Calculated properties

crystal  system  functional  remark  result
B/P co-doped amorphous silica (3 B and 2 P per 14 Si, Si28B6P4O75 supercell)  one CO molecule, energetically preferred site in one glass model, centered 3.05 Å from the nearest atom of the unperturbed network, closest approach C–B at 2.91 Å  PBE0-D3(BJ) on r2SCAN+rVV10 geometries  not checked against measurements; the glass is a bond-switching model  insertion energy (from the gas phase, negative when bound) -0.27 eV
clean W(110)  inhibitor layer of CF3C2H4SH (bound by CF3C2H4SH → C3H4SF3* + ½ H2), slab cell with a surface area of 1.48 nm²  RPBE//r2SCAN+rVV10  r2SCAN+rVV10 missed its lab check on layers' densities and losses; its electronic state is in doubt  reaction energy per additional molecule on increasing the coverage from 0 to 0.7 nm⁻² -1.63 eV; reaction energy per additional molecule on increasing the coverage from 0.7 to 1.3 nm⁻² -1.48 eV; reaction energy per additional molecule on increasing the coverage from 1.3 to 2 nm⁻² -1.57 eV; reaction energy per additional molecule on increasing the coverage from 2 to 2.7 nm⁻² -1.40 eV; reaction energy per additional molecule on increasing the coverage from 2.7 to 3.4 nm⁻² -1.19 eV; reaction energy per additional molecule on increasing the coverage from 3.4 to 4 nm⁻² -0.78 eV
an O vacancy with added H near the interface of amorphous HfO2 on amorphous In2O3  5.4 Å into the amorphous HfO2 from interface 1  HSE  one site in one model; one charge is only metastable; the passivant doesn't stay bonded at the defect; includes a wider rearrangement of the stack; this method missed its lab check  +3/+1 trap level above the valence band edge of amorphous In2O3 3.38 eV
N on O's site in amorphous In-Ga-Zn oxide (In:Ga:Zn = 2:2:1)  at an O site originally bonded to Ga at 1.83 Å, Ga at 1.87 Å, In at 2.19 Å  HSE  a learned potential made the glass; not checked against measurements, and a related check on crystals missed; one site in one model  transition level (+1/-1) above Ev 1.79 eV